a free-standing (011) film of 4 cation layers cut from polar orthorhombic (Pca21) HfO2, polar axis c, with 1 × (OH⁻ added on the positive face and H⁺ added on the negative face) per 37 Å² cell; one-shot HSE06 on r²SCAN+rVV10 orbitals and geometries (remark: this method missed its lab check; sensitive to the arrangement of H; the k-mesh can miss a band edge); ionisation energy (from the bulk band edge, polarization's positive face) 8.12 eV; ionisation energy (from the bulk band edge, polarization's negative face) 6.95 eV